Task: estimate the optB88-vdW//rev-vdW-DF2 result for the reaction MoOCl4(g) + 4/3 NH3(g) → Mo(s) + 1/6 N2(g) + NO(g) + 4 HCl(g) (remark: this method missed its lab check, putting depositions too far uphill).
Answer: E_elec(products) − E_elec(reactants) 5.51 eV, free energy change of the reaction at 200 °C, 1 bar of each gas 3.25 eV, free energy change of the reaction at 300 °C, 1 bar of each gas 2.87 eV and free energy change of the reaction at 400 °C, 1 bar of each gas 2.49 eV